Calculated properties

At the DFT (r2SCAN) level, a pair made of a substitutional zinc impurity at the tin site and an oxygen monovacancy in tetragonal rutile tin(IV) oxide (charge 0) (remark: such values missed their lab check, which had only other elements) shows an initial-state Sn 3d binding-energy shift from the perfect crystal (one atom 2.7 Å from the defect's centre) of 0.48 eV, an initial-state Sn 3d binding-energy shift from the perfect crystal (one atom 3.2 Å from the defect's centre) of 0.62 eV and an initial-state Sn 3d binding-energy shift from the perfect crystal (one atom 3.9 Å from the defect's centre) of -0.48 eV. At the r2SCAN ΔSCF on r2SCAN+rVV10 geometries level, an N atom (in C8H26N4Sn; bonded to H, 2 C and Sn) of reacted Sn(NMe2)4 (turned into C8H26N4Sn (with H2 from the slab, on O)) on α-quartz SiO2(0001) with a geminal silanol density of 9.7 nm⁻² (coverage 0.70 per nm²) (remark: its lab check passed, but had no case like this; other products may be lower) shows a core-level N 1s binding energy (from the vacuum level of the adsorbate-free surface, calibrated to one measured line) of 406.27 eV. According to r2SCAN+rVV10//rev-vdW-DF2, the reaction CNC(CH3)NC* + O* → CNC(CH2)NC* + OH* on the Rh(111) surface (remark: the same calculation in rev-vdW-DF2 missed its lab check; the slab's lower magnetic state isn't used) has an activation barrier from the separately adsorbed reactants of 1.56 eV. At the RPBE//rev-vdW-DF2 level, Ru(acac)2(CO) adsorbed on Ru(0001) (acac: acetylacetonate) (remark: the same calculation in rev-vdW-DF2 missed its lab check) shows a formation energy (against Ru(s), CH4(g), H2O(g) and H2(g)) of 15.18 eV. According to HSE06 on r2SCAN geometries, an H atom (neighbours Zn at 1.80 Å (which has 3 O), Ga at 1.84 Å (4 O), In at 2.13 Å (5 O); nearest O at 2.54 and 2.66 Å) at an O vacancy holding one H (charge +1; as H on metal; the missing O was bonded to 1 In, 1 Ga and 1 Zn; nearest metals Ga at 1.8 Å, Zn at 1.9 Å, In at 2.2 Å, Zn at 3.2 Å and Ga at 3.2 Å) in InGaZnO4 quenched into the amorphous state at 270 K ps⁻¹ (remark: such values missed their lab check, which had only other elements; a learned potential made the glass) has a quadrupole coupling C_Q of ²H of -0.039 MHz and a field-gradient asymmetry η of 0.58. According to scalar-relativistic MP2, an isolated neutral Ca–Rb atom pair (lowest electronic state found, relative to the separate atoms) (remark: not checked against measurements) has an interaction energy (1.5 Å apart) of 26.93 eV, an interaction energy (1.6 Å apart) of 20.01 eV, an interaction energy (1.8 Å apart) of 11.52 eV, an interaction energy (2 Å apart) of 6.720 eV, an interaction energy (2.2 Å apart) of 4.411 eV and an interaction energy (2.4 Å apart) of 3.050 eV. At the RPBE//r2SCAN+rVV10 level, the ligand transfer F* + SiCl2(CH3)2 → Cl* + SiFCl(CH3)2, which hands Cl to a top Al atom (originally bonded to 2 O and 2 F) on fluorinated α-phase Al2O3(0001) with 10.2 F per square nanometre (1.37 nm² cell) (remark: not checked against measurements; the starting site has a lower form) shows an adsorption energy before reaction (negative if bound) of 0.22 eV, a reaction energy (from the separated reactants to the separated products) of -0.16 eV, a reaction energy (from the separated reactants to the adsorbed products, before desorption) of 0.50 eV and a desorption energy of the gaseous product of -0.66 eV. According to HSE06 on r2SCAN+rVV10 geometries, layered hexagonal (held flat) Ga0.75Sc0.25N with Al on 25% of the cation sites (stress-free, one quasi-random Ga24Sc12Al12N48 cell) (remark: this method missed its lab check) has a calculated band gap (counting any defect levels) of 3.1 eV. According to ωB97M-V//ωB97X-D3(BJ), gaseous SiMe2(SiH3) (name: dimethyl(silyl)silicon) has a change in the cation's energy on relaxing from the neutral's geometry of -0.82 eV and a change in the anion's energy on relaxing from the neutral's geometry of -0.63 eV. According to rev-vdW-DF2, the elementary step TiI2* → TiI* + I* over the silicon-terminated (021) facet of C49-phase TiSi2 (axis convention a < c < b) (remark: this method puts whole depositions too far uphill) has a reaction energy (each species adsorbed separately) of -0.17 eV. According to DFT (r2SCAN), interstitial O in a stack of amorphous HfO2 and amorphous SiO2 between TiN(001) electrodes with 1.7 more O per nm² (3.2 Å inside the electrode from interface 1 (with the amorphous HfO2), 8.6×10¹³ per cm²) (remark: one site in one model; only its sign was checked against measurements) has a shift of the electron barrier (positive if the effective work function rises) of -0.03 eV. At the r2SCAN-D4//ωB97X-D3(BJ) level, the gas-phase reaction of Ru(CH2CHCHCH2)(CO)2 with H2 giving the oxidative-addition product RuH2(CH2CHCHCH2)(CO)2 (remark: the same calculation in ωB97M-V missed its lab check on transition metals' reaction enthalpies; a species has a lower, rearranged form) shows a reaction enthalpy at 298 K of -32.3 kJ/mol. According to DFT (r2SCAN), W on Al's site in CuAl (space group C2/m) (the 4i Al site whose nearest neighbor is Cu at 2.43 Å, cell with β = 125°) has a relaxation volume (240-site supercell) of 1.4 Å³, a distance from the defect atom to the nearest Cu atom of 2.55 Å, a displacement of the W defect atom from the center of its site of 0.12 Å and a Bader charge of the W defect atom of -0.56 e. At the RPBE ΔSCF on r2SCAN+rVV10 geometries level, a Si atom (bonded to H and 3 N, and to N of the surface) of intact adsorbed SiH(NMe2)3 on bare TiN(100) (coverage 0.86 per nm²) (remark: its lab check passed, but had no case like this; the hole is probably overscreened in this small cell) shows a core-level Si 2p3/2 binding energy (from the Fermi level, calibrated to one measured line) of 102.17 eV. At the r2SCAN ΔSCF on r2SCAN+rVV10 geometries level, a C atom (in C3H8HfN; bonded to 2 H, N and C) of the adsorbed product of the step O-H* + (O)2Hf(NEtMe)2* → (O)3Hf(NEtMe)* + HNEtMe (earlier: Hf(NEtMe)4 binds at O-H and loses NEtMe as HNEtMe, then the grafted group loses NEtMe as HNEtMe to another O-H) on hydroxylated (-111) surface of monoclinic HfO2 with 2.3 terminal and 2.3 bridging OH groups per nm² (coverage 0.76 per nm²) (remark: its lab check passed, but had no case like this; the product may have lower forms) shows a core-level C 1s binding energy (from the vacuum level of the adsorbate-free surface, calibrated to one measured line) of 290.84 eV. According to hybrid DFT (HSE06), a Ga dangling bond back-bonded to three N atoms near the interface of SiO2 on the polar faces of GaN (0.7 Å into the GaN from interface 1, the Ga face, (0001), of GaN against SiO2, total charge 0, reaction: Ga-H + HF → Ga-F + H2) (remark: one path at one site in one model; the H2 is bound to the site; an end point may not be fully relaxed; more than one step, with one saddle converged; the path dips below its end; not checked against measurements) has a reverse barrier of 0.88 eV. According to hybrid DFT (HSE06), a substitutional aluminum impurity at the gallium site in α-gallium sesquioxide has a distance from the Al atom to its nearest neighbour, O (charge +2) of 1.79 Å, a displacement of the Al atom from the lattice site (charge +2) of 0.28 Å, a distance from the Al atom to its nearest neighbour, O (charge 0) of 1.88 Å and a displacement of the Al atom from the lattice site (charge 0) of 0.05 Å. According to HSE06 on r2SCAN geometries, a Zn atom (neighbours O at 1.91, 1.95, 2.05 and 2.07 Å; nearest metal Ga at 3.08 Å; 4.02 Å from the defect) at interstitial H (charge 0; as H on metal; nearest metals Zn at 1.7 Å, Zn at 2.8 Å, Ga at 3.2 Å, Ga at 3.3 Å and Ga at 3.4 Å) in a-Ga-Zn-O (cation ratio Ga:Zn = 2:1) (remark: a learned potential made the glass; the isotropic part lacks core polarization; this form is never the stable one in HSE06) has an isotropic ⁶⁷Zn hyperfine coupling of 1.2 MHz, a principal ⁶⁷Zn hyperfine value (smallest in size) of -0.1 MHz, a principal ⁶⁷Zn hyperfine value (middle in size) of 0.4 MHz and a principal ⁶⁷Zn hyperfine value (largest in size) of 3.4 MHz. According to hybrid DFT (HSE06), self-trapped holes (a peroxide at charge +2) in amorphous In-Ga-Zn oxide (In:Ga:Zn = 10:1:1) (on atoms within a few Å of an O site at the top of the valence band, originally bonded to Zn at 1.99 Å, In at 2.00 Å, In at 2.05 Å) (remark: a learned potential made the glass; not checked against measurements, and a related check on crystals missed; a single hole may be bound too weakly; one site in one model; a lower form of another sort isn't counted) has a transition level below conduction band (+1/0) of 1.64 eV and a transition level above valence band (+1/0) of 0.47 eV. At the PBEsol + Boltzmann transport with a constant relaxation time level, Cu5Sn2S7 (space group C2) (r2SCAN structure, axes b < c < a) (remark: the same calculation in r2SCAN missed its lab check on Hall coefficients for a constant mean free path) shows an ordinary weak-field Hall coefficient at 295 K (negative if electron-like) (averaged over directions) of 11.1 ×10⁻¹⁰ m³/C. At the PBE0-D3(BJ)//ωB97X-D3(BJ) level, the gas-phase dissociative ionization e⁻ + SiF2(OtBu) → SiF(OtBu)⁺ + F + 2 e⁻ (remark: not checked against measurements) shows a thermochemical threshold energy at 0 K of 13.44 eV. According to PBE0-D3(BJ), the gas-phase reaction W(CH3)6 → W(CH3)5 + CH3 has a reaction enthalpy at 298 K of 146.9 kJ/mol and a reaction entropy at 298 K and 1 bar of 194 J/(mol K). According to DFT (r2SCAN), an In atom (bonded to 5 O; 3.35 Å from the defect) at an O vacancy holding one H (charge +1; as H on metal; the missing O was bonded to 3 In; nearest metals In at 2.0 Å, In at 2.3 Å, In at 2.5 Å, Zn at 3.6 Å and In at 3.7 Å) in amorphous In-Ga-Zn oxide (In:Ga:Zn = 3:1:2) (remark: such values missed their lab check, which had only other elements; a learned potential made the glass) has a quadrupole coupling C_Q of ¹¹⁵In of 156 MHz and a field-gradient asymmetry η of 0.41. According to rev-vdW-DF2//r2SCAN+rVV10, the reaction Ga* + F* + Hacac(g) → Ga(acac)* + HF(g) at a top Ga atom (originally bonded to 6 F) on GaF3 (01-12) facet at its site of sixfold coordination (2.01 nm² cell) (remark: not checked against measurements) has a reaction energy of the ligand's uptake of -1.01 eV.